Simulation summary

At the DD-RSH-CAM level, lithium replacing calcium (Li_Ca) in Ca2Hf7O16 (R-3, #148) shows a trap level E_t − E_v (1+/2+) of 1.79 eV, a trap depth E_c − E_t (1+/2+) of 5.31 eV, a trap level E_t − E_v (1−/1+) of 2.10 eV and a trap depth E_c − E_t (1−/1+) of 5.00 eV.